- hydroxylated rutile SnO₂(110), with 4.7 terminal OH and 4.7 bridging OH per nm², RuO4 adsorbed, 1.29 nm² cell: r²SCAN+rVV10 (remark: sensitive to the slab's thickness) shortest distance from the molecule's O to the surface's H 2.25 Å, Bader charge of the adsorbate -0.04 e
- α-cristobalite SiO₂(101) slab terminated by single silanols at a coverage of 4.9 nm⁻², Mo(CO)6 adsorbed, 1.63 nm² cell: r²SCAN+rVV10 shortest distance from the molecule's O to the surface's H 2.53 Å, Bader charge of the adsorbate -0.01 e